Simulation summary

Within hybrid DFT (HSE06), Cd3WN4 (I-42m) (remark: doubtful: it includes the strain energy of another functional's geometry) is found to have an enthalpy of formation of 0.05 eV per atom.
ZrAgGe2 (P4/nmm) was studied in DFT (r2SCAN), where its enthalpy of formation equals -0.39 eV per atom.
Within vdW-DF-cx, oP10-CrB4 (remark: doubtful: it includes the strain energy of another functional's geometry) is found to have an enthalpy of formation of -0.37 eV per atom.
Within hybrid DFT (HSE06), Sc5Al3N8 (Pmmm) is found to have an enthalpy of formation of -1.68 eV per atom.
the scandium tin selenide Sc2SnSe (R-3m, no. 166) was studied in DFT (r2SCAN) (remark: doubtful: it relaxed to a cell whose proportions differ from the given one's by over 8%), where its enthalpy of formation equals -1.24 eV per atom.
Within PET-MAD-S 1.6 (machine-learned potential), Ga2AlBSb4 (P-42m, no. 111) is found to have an enthalpy of formation of -0.01 eV per atom.
Within SevenNet-l3i5+D3(BJ) (machine-learned potential), the sodium tantalum bismuth oxide Na2TaBiO6 (R3, no. 146) is found to have an enthalpy of formation of -1.93 eV per atom.
Ti4InC2S (P-6m2, no. 187) was studied in r²SCAN+rVV10, where its enthalpy of formation equals -1.18 eV per atom.